Computed values

trigonal AlBN2 (space group P3m1)
functional: r²SCAN
calculated min. direct gap: 5.474 eV

zinc-blende ZnS, at 3 GPa
functional: PBE
calculated min. direct gap: 2.174 eV
experiment: ZnS (sphalerite, F-43m) at ambient pressure: band gap 3.6 eV (at Γ)

monoclinic Zn7MgO8 (space group Pm)
functional: HSE06@PBE
calculated min. direct gap: 2.819 eV

tetragonal GaIn3Te4 (space group I-42m)
functional: r²SCAN
calculated min. direct gap: 0.168 eV

In3GaSe4 (space group P3m1)
functional: LDA
remark: doubtful: the gap is so narrow that the bands may be crossed or inverted
calculated min. direct gap: 0.138 eV

cubic PdCs2F6 (space group Fm-3m), +1% uniaxial strain along [111]
functional: r²SCAN
calculated min. direct gap: 2.791 eV

cubic CdS (space group F-43m), at 8 GPa
functional: HSE06@PBE
calculated min. direct gap: 2.274 eV
experiment: CdS (zincblende, F-43m) at ambient pressure: band gap 2.53 eV (0 K, direct)

cubic SnCsF3 (space group Pm-3m)
functional: PBE
calculated min. direct gap: 1.653 eV